Calculated properties

Task: estimate the PBEsol result for TiO2 (anatase, 8 f.u.) with 2 of the Ti sites occupied by Al and 1 of the O sites vacant (lowest arrangement found, (001) film at -2% biaxial strain, space group P-1, the ideal anatase cell's axes a ≤ b) (remark: not checked against measurements; the anatase cell is partly reconstructed; functionals give different forms of the anatase cell; an anion lies between two sites, so this means little; its symmetry isn't settled; includes local shifts around the defects).
Answer: ionic polarization from formal charges 0.0 μC/cm²

Q: What does rev-vdW-DF2 give for MoCl4 adsorbed on Mo(110) precovered with 23.2 B per nm² (1.12 nm² cell) (remark: an adsorbed state may be short-lived)?
A: The net Bader charge on the adsorbate is -0.50 e, the work function change on adsorption is 0.43 eV and the highest harmonic wavenumber of the adsorbate is 355 cm-1.

Task: estimate the RPBE//r²SCAN+rVV10 result for the reaction Ni(hfac)2* → Ni(hfac)2(g) at the added Ni atom (originally bonded to 3 Ni) on Ni(111) with one atom added on the surface (1.30 nm² surface cell) (remark: not checked against measurements; a structure isn't fully relaxed; another spin state is close in energy; crowded by its periodic images).
Answer: desorption energy of the etch product -2.10 eV

Q: What does HSE06 on r²SCAN+rVV10 geometries give for a substrate-free Hf0.5Zr0.5O2 film 8 cation layers thick, cut parallel to the (101) plane of the monoclinic P21/c crystal (Hf/Zr/Hf/Zr plane sequence, bare faces) (remark: this method missed its lab check; the k-mesh can miss a band edge)?
A: The ionisation energy (from the bulk band edge, mean of both faces) is 6.88 eV.

Q: What does optB88-vdW//r²SCAN+rVV10 give for the reaction N-H* + Hf(NEtMe)4 → N-Hf(NEtMe)3* + HNEtMe (Hf(NEtMe)4 = tetrakis(ethylmethylamido)hafnium) at a full inhibitor layer of acetylacetone (enol) (bound by Hacac + NH2* → C5H7O2* + NH3; 3.4 per nm²), less one molecule per cell, on NH2/NH-terminated amorphous Si3N4 (4.3 NH2/nm², 4.3 NH/nm²) (1.16 nm² supercell) (remark: not checked against measurements; from a constrained structure, not a true saddle; its edge-sharing tetrahedra may be unusually reactive; one patch of a glass that a learned potential made; the slab has a lower form)?
A: The transition-state energy (relative to the separated reactants) is 1.12 eV and the shift of the transition-state energy by the inhibitor (inhibited less uninhibited surface, each at its best site) is 2.07 eV.

Task: estimate the RPBE on r²SCAN+rVV10 geometries result for wurtzite Al0.75Sc0.25N(0001) sandwiched between short-circuited Co(0001) electrodes (8 cation layers thick, ordered alloy with zigzag minority-cation chains, hcp Co strained to match the film, single domain, abrupt interfaces) (remark: the same calculation in HSE06 missed its lab check; an electrode reconstructed).
Answer: electron barrier (interface that the polarization points away from) 1.77 eV, electron barrier (interface that the polarization points toward) 2.06 eV, hole barrier (interface that the polarization points away from) 1.98 eV and hole barrier (interface that the polarization points toward) 1.70 eV

Task: estimate the transition-state theory on rev-vdW-DF2//r²SCAN+rVV10 result for the reaction Ru(C6H6)(chd) → C12H13Ru* + H* (by C-H scission; Ru(C6H6)(chd) = (benzene)(1,3-cyclohexadiene)ruthenium) at a full inhibitor layer of butanethiol (bound by BuSH → C4H9S* + ½ H2; 5.7 per nm²), less one molecule per cell, on bare Ru(0001) (1.57 nm² cell, gas at 10 Pa) (remark: not checked against measurements; an unconfirmed saddle; with estimated vibrations).
Answer: Arrhenius activation energy of the reaction from the adsorbed state (250 °C) 1.44 eV, log10 of the rate constant of the reaction from the adsorbed state in s⁻¹ (250 °C) -1.1, log10 of the reverse rate constant in s⁻¹ (250 °C) 5.9 and log10 of the reaction probability per collision (250 °C) -14.8

Task: estimate the r²SCAN+rVV10 result for the reaction N2(g) → N2* (addition to dangling bonds; one N atom bonds to each site) at two neighbouring atoms of a step's edge (bare Si and bare Si) on bilayer-stepped 4H-SiC(000-1), otherwise H-saturated (2.62 nm² surface cell) (remark: this method missed its lab check on barriers; a spin crossing wasn't calculated; its electronic state is in doubt).
Answer: activation barrier (from the adsorbed state) 0.16 eV, reverse barrier 0.54 eV and overall barrier (largest rise from any state to a later one) 0.16 eV

Task: estimate the HSE06-D3(BJ)//r²SCAN+rVV10 result for the reaction [C2H3O2]* + MoO2Cl2 → Cl* + [C2H3O2]MoO2Cl* at a full inhibitor layer of acetic acid (bound by AcOH + OH* → C2H3O2* + H2O; 5.7 per nm²), less one molecule per cell, on native cobalt oxide, modelled as wurtzite CoO(0001) with 5.7 bridging OH/nm² (1.40 nm² supercell) (remark: not checked against measurements; from a constrained structure, not a true saddle).
Answer: transition-state energy (relative to the separated reactants) -0.58 eV and activation barrier (from the adsorbed state) 1.19 eV

Task: estimate the rev-vdW-DF2//r²SCAN+rVV10 result for the etch step (*Si)3SiH + I(g) → (*Si)3Si• + HI(g) (I• taking H) on Si(111), with one H on each top Si atom (1.15 nm² cell) (remark: not checked against measurements; the product is barely a minimum; without the halogen atom's spin-orbit coupling).
Answer: reaction energy (from the separated reactants to the adsorbed products, before desorption) -0.20 eV

Task: estimate the transition-state theory on r²SCAN+rVV10 result for (cyclopentadienyl)tris(dimethylamido)hafnium adsorbed on a full inhibitor layer of hexanethiol (bound by HexSH → C6H13S* + ½ H2; 6.1 per nm²), less one molecule per cell, on bare copper(111) (supercell area 1.48 nm², p_gas = 10 Pa) (remark: not checked against measurements; with estimated vibrations).
Answer: log10 of the equilibrium fractional coverage by the intact molecule, ignoring reactions (250 °C) -10.3

Q: What does r2SCAN give for an O atom (of a hydroxyl; neighbours Ga at 1.91 Å (which has 5 O), In at 2.31 Å (3 O); H at 0.967 Å; 0.97 Å from the defect) at interstitial H (charge -1; as a hydroxyl; nearest metals Ga at 2.4 Å, In at 2.6 Å, Ga at 2.7 Å, Ga at 2.9 Å and Zn at 3.1 Å) in a-InGaZnO4 cooled at a rate of 3 × 10¹² K/s (remark: not checked against measurements; a learned potential made the glass; metals trap two of the electrons, and in HSE06 such forms are almost never as stable as charge +1; without the cell's charged background, about 0.2 eV higher per unit of positive charge; with the core hole its sign may differ)?
A: The initial-state O 1s binding-energy shift (relative to its element's mean in the defect-free film) is 0.09 eV and the initial-state O 1s binding-energy shift (relative to the same atom without the defect) is 0.29 eV.

Q: What does PBE0-D3(BJ)//ωB97X-D3(BJ) give for the gas-phase dissociation PhCF3 → C7H4F3 (SMILES FC(F)(F)c1[c]cccc1) + H (parent molecule: trifluoromethylbenzene) (remark: not checked against measurements)?
A: The bond dissociation energy at 0 K is 4.71 eV.

Q: What does r²SCAN+SOC + a Boltzmann size-effect model give for AuCu3-type MgPd3 (single-crystalline, specularity parameter p = 0, average over crystal orientations) (remark: not checked against measurements; its bulk resistivity comes from a calculation that missed its lab check)?
A: The square-wire resistivity at 295 K (5 nm wide) is 28.5 μΩ cm, the square-wire resistivity at 295 K (10 nm wide) is 19.1 μΩ cm, the square-wire resistivity at 295 K (20 nm wide) is 14.1 μΩ cm and the square-wire resistivity at 295 K (50 nm wide) is 10.9 μΩ cm.

Q: What does PBEsol ΔSCF on r²SCAN+rVV10 geometries give for a surface Si atom (bonded to 3 O, and to O of the adsorbate; 3.5 Å below the adsorbate-free surface's top heavy atom) beside reacted HCHO (inserted into a surface Si-O bond) on amorphous SiO2 with a surface OH density of 4.1 nm⁻² (adsorbate coverage of 0.69 per nm²) (remark: its lab check passed, but had no case like this; one small patch, and a learned potential made the glass; the surface is metastable, as it has a lower form; other products may be lower)?
A: The core-level Si 2p3/2 binding energy (from the vacuum level of the adsorbate-free surface, calibrated to one measured line) is 108.57 eV and the core-level Si 2p3/2 binding-energy shift (relative to the substrate's own line) is -0.01 eV.

Task: estimate the HISS result for Sc on Ga's site next to a vacancy of N in wurtzite GaN (P63mc) (net spin 1 μB at charge 0 and 2 μB at charge -1) (remark: the spin is unsure; such values missed their lab check).
Answer: relaxation energy (charge 0, from the geometry of charge -1) 0.68 eV, Huang Rhys factor (charge 0, from the geometry of charge -1) 19, effective phonon energy (charge 0, along the 0/-1 configuration coordinate) 31 meV, relaxation energy (charge -1, from the geometry of charge 0) 0.68 eV, Huang Rhys factor (charge -1, from the geometry of charge 0) 19 and effective phonon energy (charge -1, along the 0/-1 configuration coordinate) 31 meV

Task: estimate the RPBE//rev-vdW-DF2 result for the Al(CH3)3Cl* fragmentation step giving Al(CH3)2Cl* + CH3* on an W(110) slab (remark: this method puts whole depositions too far uphill; a bond is so stretched that an adsorbate may be little more than its pieces).
Answer: reaction energy (each species adsorbed separately) -0.40 eV

Task: estimate the TASK result for interstitial H near the interface of SiO2 on Si(001) under 1.5% biaxial compression (8.3 Å deep in the Si from interface 1, bonds to 2 Si at charge +1 vs. 1 Si at charge -1) (remark: one site in one model; a metastable level in HSE06; the same calculation in HSE06 missed its lab check).
Answer: transition level above valence band of Si (+1/0) 0.56 eV and transition level above valence band of Si (0/-1) 0.43 eV

Task: estimate the HSE06 result for C interstitial inside the layer of free-standing monolayer 2H-WSe2 (remark: the same atoms are lower as another defect; not checked against measurements).
Answer: binding energy of the free neutral atom to the sheet (positive if bound) 3.87 eV

Task: estimate the HSE06 result for La-doped, O-deficient tetragonal ZrO2 (P42/nmc) with La on 6.25% of cation sites and compensating vacancies on 1.56% of O sites (unstressed, disorder represented by a single Zr30La2O63 quasirandom cell) (remark: not checked against measurements; the tetragonal cell is distorted, and is tetragonal only on average).
Answer: computed band gap (counting any defect levels) 5.61 eV

Q: What does HSE06 give for Zn_i in wurtzite BeO (P63mc, No. 186) (remark: a lower state may be missing; a further charge may be stable; the guest may have taken a host atom's site; this method missed its lab check)?
A: The highest stable charge is 2 e.

Task: estimate the ωB97M-V//r²SCAN+rVV10 result for Hf(NMe2)4 adsorbed on hydroxylated bixbyite In2O3(111), with 3.4 bridging OH per nm² (intact molecule, surface coverage 0.56 nm^-2) (remark: not checked against measurements; at best metastable, as a reacted form is lower in r2SCAN+rVV10; a bond of the surface opens).
Answer: adsorption energy (negative if bound) -2.58 eV

Q: What does ωB97M-V//ωB97X-D3(BJ) give for the gas-phase dissociative electron attachment e⁻ + B(iPr)Cl2 → B(iPr)Cl⁻ + Cl (remark: not checked against measurements)?
A: The thermochemical threshold energy at 0 K is 4.53 eV.

Task: estimate the scalar-relativistic r²SCAN result for an isolated pair of neutral Mo and Ba atoms (lowest electronic state found, classical scattering by the repulsive part of the potential, Mo striking Ba at rest, by laboratory energy) (remark: not checked against measurements).
Answer: nuclear stopping cross section (at 170 eV) 451 eV Å², nuclear stopping cross section (at 510 eV) 873 eV Å², nuclear stopping cross section (at 1699 eV) 1610 eV Å² and nuclear stopping cross section (at 5096 eV) 2610 eV Å²

Task: estimate the PBEsol on rescaled r²SCAN geometries result for a suspended 1.58 nm diameter [100]-oriented nanowire of PtAl (P213, No. 198) (longitudinal transport at 300 K, one 66-atom Al33Pt33 unit per period) (remark: not checked against measurements; the k-mesh may miscount a channel).
Answer: ballistic conductance 4.92 G₀, ballistic conductance per cross-sectional area 0.195 ×10¹⁵ S/m², ratio to the bulk's ballistic conductance per area 0.935 and ratio to the bulk's conductivity (at the same constant relaxation time) 0.502

Task: estimate the r2SCAN result for interstitial Cl in CuAl2 (I4/mcm) (most stable site, Cl next to 4 Al).
Answer: shortest Cl-Al distance 2.35 Å and distance of Cl from the nearest ideal Al site 1.81 Å

Q: What does HSE06 on r²SCAN+rVV10 geometries give for Lu-substituted wurtzite Ga0.75Sc0.25N (4.17% cation-site substitution) (0 GPa, one Ga34Sc12Lu2N48 quasirandom supercell, lowest of the unconstrained ferroelectric switching paths found, 48 formula units) (remark: not checked against measurements)?
A: The switching barrier is 80.4 meV per formula unit.

Task: estimate the HSE06-D3(BJ) on r²SCAN+rVV10 geometries result for a heterobilayer with PtSe2 on top of polar CuInP2Se6 (√3×√3/1×1 supercell, twist angle 30°, polar layer strained to match, its polarization pointing away from PtSe2, which is on its Cu-free side) (remark: not checked against measurements).
Answer: electrostatic potential step (vacuum above minus below) -0.517 V

Task: estimate the DD-RSH-CAM result for Al_Ge in tetragonal GeO2.
Answer: distance from the Al atom to its nearest neighbour, O (charge +1) 1.77 Å, displacement of the Al atom from the lattice site (charge +1) 0.27 Å, distance from the Al atom to its nearest neighbour, O (charge 0) 1.82 Å, displacement of the Al atom from the lattice site (charge 0) 0.11 Å, distance from the Al atom to its nearest neighbour, O (charge -1) 1.89 Å and displacement of the Al atom from the lattice site (charge -1) 0.00 Å

Task: estimate the transition-state theory on rev-vdW-DF2//r²SCAN+rVV10 (no better than guessing on published processes) result for the initial uptake of (ethylcyclopentadienyl)(pyrrolyl)ruthenium with no inhibitor on bare Ru(0001) versus hydroxylated monoclinic ZrO2(-111), with 4.5 bridging OH per nm² (precursor at 10 Pa) (remark: this method missed its lab check on sticking probabilities; first steps on ideal surfaces, not a film's selectivity; the limits are for a further step that takes 1 s or no time; this approach missed its lab check on selectivity; uptake on Ru(0001) may be too high; uptake on ZrO2 is rough).
Answer: lower limit of log10 of the uptake rate on Ru(0001) over that on ZrO2 (150 °C) 0.0 and upper limit of log10 of the uptake rate on Ru(0001) over that on ZrO2 (150 °C) 6.8

Q: What does optB88-vdW//rev-vdW-DF2 give for chlorine transfer from adsorbed CH3Cl to the Si-terminated TiSi(210) surface (b < c < a setting) to form adsorbed CH3 (remark: not checked against measurements)?
A: The reaction energy (each species adsorbed separately) is -1.19 eV.

Q: What does optB88-vdW//rev-vdW-DF2 give for SiOH on Si-terminated h-MoSi2(10-11) (remark: the same calculation in rev-vdW-DF2 missed its lab check)?
A: The formation energy (against H2O(g), SiH4(g) and H2(g)) is -1.51 eV.